HSE06 gives ZrNbMo<sub>2</sub>Cr<sub>4</sub>C<sub>4</sub> (I4mm) (at 5 GPa) a calculated energy gap of 0.0 eV. rev-vdW-DF2 predicts that ordered Hf<sub>0.8</sub>Zr<sub>0.2</sub>Se<sub>1.6</sub>Te<sub>0.4</sub> (P3m1) (at 2 GPa) has a V/N of 25 Å3/atom. HSE06 gives ZnSnSCl2 (Cmcm) (+1.6% uniaxial strain along [001]) a calculated E<sub>g</sub>^dir of 3.450 eV. PBEsol gives Pt<sub>5</sub>Zn<sub>3</sub> (Cmmm) a frequency of the lowest Γ-point optical mode (negative values denote imaginary frequencies) of 51.69 cm^-1. LDA predicts that MgIn<sub>2</sub>Se<sub>4</sub> (P-42m) has a V/N of 27 Å3/atom. HSE12s predicts that Ta<sub>2</sub>Nb<sub>7</sub> (C2/m) (at 8 GPa) has a calculated energy gap of 0.0 eV. HSE06 predicts that InGaAl3Sb5 (R3m) (+3% biaxial strain in the (0001) plane) has an a-axis length of 4.547 Å, a unit cell dimension c of 53.26 Å, a density ρ of 4.567 g cm⁻³, an average nearest-neighbor distance ⟨d<sub>NN</sub>⟩ of 2.693 Å, a shortest bond length from In to its first coordination sphere of 2.806 Å and a d<sub>max</sub> from In to its first coordination shell of 2.833 Å. optB86b-vdW+U gives KGdTe<sub>2</sub> (R-3m) a largest atomic spin magnetic moment of 6.880 μB. PET-OMat-S (machine-learned potential) predicts that ordered TiMnIrGa<sub>0.5</sub>Al<sub>0.5</sub> (P-4m2) has a G<sub>H</sub> of 89.29 GPa, a Young's modulus E in the Hill approximation of 234.9 GPa, an elastic constant C<sub>11</sub> of 341.3 GPa, an elastic constant C<sub>12</sub> of 127.1 GPa, an elastic constant C<sub>13</sub> of 167.3 GPa and an elastic constant C<sub>33</sub> of 303.6 GPa. HSE06 predicts that Ti<sub>3</sub>V<sub>3</sub>MoCo (Fmm2) (remark: doubtful: it includes the strain energy of another functional's geometry) has a formation enthalpy of 0.1 eV per atom. HSE06 gives CoIn6 (P4/mmm) (-2% uniaxial strain along [100]) a V/N of 23 Å3/atom. PBEsol+DMFT predicts that Sr2TiRuO6 (P4/mmm) (P4/mmm order with 67% unlike pairs) has a largest screened d-shell local moment in the paramagnetic phase of 1.113 μB, a largest instantaneous d-shell moment m<sub>inst</sub> of 1.812 μB and a quasiparticle mass renormalization of 2.497.